{"formula": "vacant O site near the boundary between non-crystalline ZrO2 and non-crystalline Al2O3", "case": "2.0 Å deep in the a-ZrO2 layer measured from interface 1, bonded to 3 Zr", "xc": "HSE06", "remark": "one site in one model; the glass itself may hold the carrier; a lower electronic state wasn't relaxed; not converged with the cell's size; this method missed its lab check", "vertical CTL (-2 → -1) referenced to the VBM of a-ZrO2 [eV]": 4.11, "energy gained by relaxing the defect in charge state -1 from the geometry of charge state -2 [eV]": 0.75, "ΔQ = (Σ mi ΔR_i²)^½ between charge states -1 and -2 [amu^½ Å]": 3.8}